r2SCAN meta-GGA run on ordered Fe3Ga0.2Al0.8 (P4/mmm, No. 123) finished: Ga magnetic moment = -0.16 Bohr magnetons
r2SCAN meta-GGA run on NiCu4Al5 (C2/m, No. 12) finished: reflectance at 450 nm = 57 %, reflectance at 550 nm = 48 %, reflectance at 633 nm = 47 %, reflectance at 650 nm = 48 %
r²SCAN+rVV10 run on La8AsP3Se4 (R-3m) finished: abs. cross section per particle volume (small sphere in water, 400–700 nm) = 8.4 μm²/μm³, abs. cross section per particle volume (small sphere in water, 700–1350 nm) = 23 μm²/μm³
r2SCAN meta-GGA run on PtAuF6 (P-1, No. 2) finished: theoretical smallest direct band-gap energy Eg,dir = 0.96 eV, bandgap calculated with spin–orbit coupling (SOC) = 0.84 eV
r2SCAN meta-GGA run on BaPt3Ga4 (P4/mmm, No. 123) finished: n(Ga 4p) per atom summed over filled states = 2.1, barycentre of the filled part of the Ga 4p band referenced to the Fermi energy = -3.81 eV
r2SCAN meta-GGA run on Sr4PdGa3 (Pmm2, No. 25) finished: unscreened plasma energy of the conduction electrons = 2.71 eV, lowest principal unscreened plasma frequency = 1.84 eV, lowest plasmon frequency = 10.47 eV, Q_LSP (−ε′/ε″) at 633 nm = 0.33, solar-weighted absorptance of an optically thick sample = 45 %, visible transmittance T_vis at a film thickness of 10 nm = 41 %
HSE06 hybrid DFT run on Bi2Sn3Te6 (R-3m, No. 166) finished: theoretical smallest direct band-gap energy Eg,dir = 0.56 eV, bandgap calculated with spin–orbit coupling (SOC) = 0.00 eV
r²SCAN+U run on BaYPuO6 (P-31c) finished: V/N = 17.6 A^3/atom
r2SCAN meta-GGA run on ScHfRuAl (P4mm, No. 99) finished: Vzz at the Al nucleus = 0.05 ×10²¹ V/m², EFG asymmetry parameter η at the Al site = 0.00, unsigned quadrupole coupling constant (QCC) of Al = 0.167 MHz, highest nuclear quadrupole resonance frequency of aluminum = 0.050 MHz
r2SCAN meta-GGA run on CrMnFe (I4mm) finished: abs. cross section per particle volume (small sphere in water, 400–700 nm) = 10 μm²/μm³, abs. cross section per particle volume (small sphere in water, 700–1350 nm) = 3.5 μm²/μm³
r²SCAN+SOC run on FeGe4P4 (P1, No. 1) finished: r2SCAN gap with SOC = 1.08 eV
r2SCAN meta-GGA run on V6ZnGa (Amm2, No. 38) finished: ρλ product along the least favorable axis = 20.7 ×10⁻¹⁶ Ω m²
r2SCAN meta-GGA run on Sr2BiF8 (Immm, No. 71) finished: visible transmittance T_vis at a film thickness of 10 nm = 92 %, bandwidth of hyperbolic dispersion = 0.62 eV, mean interband ε″ (800–2500 nm) = 0.17
r2SCAN meta-GGA run on Sr5InAl5 (P-6m2, No. 187) finished: n(In 5s) per atom summed over filled states = 1.6, barycentre of the filled part of the In 5s band referenced to the Fermi energy = -4.88 eV, n(In 5p) per atom summed over filled states = 3.3, barycentre of the filled part of the In 5p band referenced to the Fermi energy = -0.69 eV, n(Al 3p) per atom summed over filled states = 2.6, barycentre of the filled part of the Al 3p band referenced to the Fermi energy = -2.31 eV
r²SCAN+rVV10 shifted to the HSE06 gap run on PbC10N2H8Br2 (C2/m, No. 12) finished: RI (long-wavelength limit) = 1.92, high-frequency dielectric constant = 3.68, index of refraction n for 589 nm light = 1.99, long-wavelength refractive-index anisotropy = 0.261, optical birefringence at 589 nm = 0.287, reciprocal dispersive power = 16
r2SCAN meta-GGA run on SrMgZn2 (P6_3/mmc, No. 194) finished: Sr-4d N(EF) per eV per Sr atom = 0.86, Zn-3d N(EF) per eV per Zn atom = 0.005
r2SCAN meta-GGA run on TiZnSn (Amm2, No. 38) finished: average net Bader charge per Ti atom = 1.08 e, average net Bader charge per Zn atom = -0.34 e, average net Bader charge per Sn atom = -0.74 e
r2SCAN meta-GGA run on Ce2AlTaN5 (Cmc2_1, No. 36) finished: E_form = -1.54 eV/atom
r²SCAN+U run on KNaFeO3 (C2/c, No. 15) finished: electron effective mass in a direction tilted 2 degrees from the perpendicular to the ab plane = 1.4 mₑ, electron effective mass along a direction 2° from [100] = 3.3 mₑ
r²SCAN+rVV10 run on C17H12BrNO (P-1, No. 2) finished: average Bader volume per C atom = 10.2 Å3, average Bader volume per H atom = 5.8 Å3, average Bader volume per O atom = 18.4 Å3, average Bader volume per N atom = 14.6 Å3, average Bader volume per Br atom = 38.5 Å3
r2SCAN meta-GGA run on La5AgGa4 (P4/mmm) finished: bare plasma frequency ωpl = 2.89 eV, root-mean-square Fermi velocity = 3.92 ×10⁵ m/s, ρ·λ = 26.9 ×10⁻¹⁶ Ω m², min. plasma freq. = 2.01 eV, maximum plasma energy ħω_p = 3.25 eV, product of resistivity and electron mean free path along the most favourable axis = 21.3 ×10⁻¹⁶ Ω m²
r²SCAN+U run on Ba2CoO4 (Pnma, No. 62) finished: m*h,a = 12 mₑ, c-axis hole mass mh,c = 13 mₑ, mh* along b = 21 mₑ
r²SCAN+rVV10 run on La6SnP2Se3 (C2/m) finished: ε2 at 3 eV excluding the intraband (Drude) term = 7.1, ε2 at 5 eV excluding the intraband (Drude) term = 7.4
r2SCAN meta-GGA run on YZn17Al (R3m, No. 160) finished: n(Y 4d) per atom summed over filled states = 3.2, barycentre of the filled part of the Y 4d band referenced to the Fermi energy = -2.16 eV, n(Zn 3d) per atom summed over filled states = 10, barycentre of the filled part of the Zn 3d band referenced to the Fermi energy = -7.90 eV, n(Al 3p) per atom summed over filled states = 3.2, barycentre of the filled part of the Al 3p band referenced to the Fermi energy = -3.47 eV
r2SCAN meta-GGA run on BiSc6Se2S3 (C2/m, No. 12) finished: n(Bi 6s) per atom summed over filled states = 1.6, barycentre of the filled part of the Bi 6s band referenced to the Fermi energy = -11.54 eV, n(Bi 6p) per atom summed over filled states = 3.9, barycentre of the filled part of the Bi 6p band referenced to the Fermi energy = -2.78 eV, n(Sc 3d) per atom summed over filled states = 2.0, barycentre of the filled part of the Sc 3d band referenced to the Fermi energy = -3.13 eV
r2SCAN meta-GGA run on Ba2Ag (C2/m) finished: relative change in magnetic moment per unit volumetric strain, (dM/M)/(dV/V) = 0.10, bulk modulus = 13.1 GPa
r²SCAN+rVV10 run on CsLaZn2Cl8 (R-3, No. 148) finished: E_form = -2.04 eV/atom
r2SCAN meta-GGA run on Zr12ZnAl3 (P4/mmm) finished: ε2 at 0.5 eV excluding the intraband (Drude) term = 72, ε2 at 0.75 eV excluding the intraband (Drude) term = 63, ε2 at 1 eV excluding the intraband (Drude) term = 53, ε2 at 1.25 eV excluding the intraband (Drude) term = 40, ε2 at 1.5 eV excluding the intraband (Drude) term = 34, ε2 at 2 eV excluding the intraband (Drude) term = 21
r2SCAN meta-GGA run on SrCuAtO6 (P312, No. 149) finished: theoretical smallest direct band-gap energy Eg,dir = 1.43 eV, bandgap calculated with spin–orbit coupling (SOC) = 1.39 eV
r²SCAN+U run on clinopyroxene LiGe2VO6 finished: electron band mass = 26.00 mₑ
r²SCAN+rVV10 run on BaCaHgCl6 (P-31c) finished: V/N = 30.4 A^3/atom
r2SCAN meta-GGA run on FrK4F5 (C2/m, No. 12) finished: valence-band separation Ev1 − Ev2 = 0.01 eV